Q: What does harmonic transition-state theory on optB88-vdW//rev-vdW-DF2 give for SiH$_3$Cl(ads) → SiH$_3$(ads) + Cl(ads) on NbSi$_2$(10$\bar{1}$2) (Si termination, I precoverage 5.2 nm⁻²) (1.53 nm² cell) (remark: the same calculation in rev-vdW-DF2 missed its lab check on clean surfaces' barriers; the saddle has no imaginary mode on a rigid slab; the surface itself rearranges; the layer rearranges into a higher form than its reference, and a lower one may exist)?
A: The log10 of the forward rate constant in s⁻¹ at 200 °C is 6.2, the log10 of the forward rate constant in s⁻¹ at 300 °C is 7.0, the log10 of the forward rate constant in s⁻¹ at 400 °C is 7.6 and the log10 γ (reaction probability per gas-phase collision with the surface, no blocking by the layer, 300 °C) is -3.7.